Simulation summary

## calcium neodymium telluride CaNd3Te4 [Pm-3m]
r²SCAN results
shear modulus: 27 GPa
E: 70 GPa

## lanthanum palladium sulfide La5Pd4S [Immm]
PBEsol results
shear modulus: 21 GPa
E: 57 GPa

## RbTe2O6 [C2/m]
r²SCAN results
shear modulus: 59 GPa
E: 144 GPa

## MgZn3S4 [P-43m]
r2SCAN+rVV10 results
shear modulus: 30 GPa
E: 79 GPa